First-principles data

With RPBE//r²SCAN+rVV10, we obtain for the reaction PhSH → SPh* + H* (by S-H scission; PhSH = benzenethiol) on clean tungsten (110) surface (supercell area of 1.13 nm²) (remark: not checked against measurements) a reaction energy to the adsorbed products, relative to the separated reactants of -3.17 eV.

With rev-vdW-DF2, we obtain for Al(CH3CH(CH2)CH3)2(CH2CHCH2) adsorbed on Al/Ni-terminated NiAl(110) (remark: some starts fell apart, so it may be short-lived) a shortest Al–Ni bond length between adsorbate and surface of 2.46 Å, a shortest adsorbate-surface Al-Al bond length of 2.93 Å, a shortest C–Ni bond length between adsorbate and surface of 2.07 Å, a longest Al-C bond length in the adsorbate of 2.52 Å and a maximum C–C bond distance in the adsorbate of 1.54 Å.

Calculations on the gas-phase dissociative ionization e⁻ + InEt2Cl → InEtCl⁺ + C2H5 + 2 e⁻ with r²SCAN-D4//ωB97X-D3(BJ) (remark: not checked against measurements) yield a thermochemical threshold at 0 K of 8.99 eV.

Calculations on gaseous SnMe2Br⁺ (singlet, cation of: bromodimethyltin) with ωB97X-D3(BJ) yield a distance from the tin centre to a ligand carbon atom of 2.097 Å, a tin–bromine distance of 2.386 Å, a min ∠Br-Sn-C of 113 deg, a largest Br–Sn–C bond angle of 114 deg and a C–Sn–C angle of 133 deg.

Calculations on a hydroxyl's O at an O vacancy holding two H (charge +2) in In-Ga-Zn oxide (amorphous, 5:1:3 metal atomic ratio) with LAK on r²SCAN geometries (remark: such values missed their lab check; a learned potential made the glass; some sites include a lasting rearrangement of the glass) yield a mean magnitude of the ¹⁷O quadrupolar coupling constant C_Q over 4 sites of 5.32 MHz, a minimum magnitude of the ¹⁷O quadrupolar coupling constant C_Q over 4 sites of 4.74 MHz, a maximum absolute nuclear quadrupole coupling constant C_Q of oxygen-17 among 4 sites of 6.24 MHz and a spread (1 s.d.) in the absolute value of the nuclear quadrupole coupling constant C_Q of ¹⁷O among 4 sites of 0.72 MHz.

With r²SCAN+rVV10, we obtain for the reaction HfCl4 → HfCl3* + Cl* at a full inhibitor layer of pivalic acid (bound by tBuCOOH → C5H9O2* + ½ H2; 3.8 per nm²) on clean ruthenium (0001) surface (supercell area of 1.57 nm²) a length of the reacting Hf–Cl bond in the transition-state structure of 4.27 Å, a length of the reacting Hf–Ru bond in the transition-state structure of 2.81 Å and a length of the reacting Cl–Ru bond in the transition-state structure of 2.41 Å.

With rev-vdW-DF2//r²SCAN+rVV10, we obtain for the reaction MoCl5 → MoCl4* + Cl* at a full inhibitor layer of trimethoxy(phenyl)silane (bound by SiPh(OMe)3 → SiC9H13O3* + ½ H2; 1.3 per nm²), less one molecule per cell, on clean molybdenum (110) surface (supercell area of 1.54 nm²) (remark: not checked against measurements; other bonds change too) a reaction energy to the adsorbed products, relative to the separated reactants of -8.39 eV.

Calculations on the product complex for the gas-phase ligand-exchange reaction TiF4 + Zn(C2H5)2 → Ti(C2H5)F3 + Zn(C2H5)F (S = 0) with ωB97M-V//ωB97X-D3(BJ) (remark: not checked against measurements) yield an enthalpy change from the free reactants at 298 K of -35.7 kJ mol⁻¹.